First-principles data

## monoclinic potassium silver gold phosphide (K4AgAuP2) in C2/m, neutral missing potassium atom, 32-atom host supercell, chemical potentials taken from the elemental phases
r²SCAN+D3(BJ) results
remark: doubtful: it includes the strain energy of another functional's geometry
ΔEf: 1.73 eV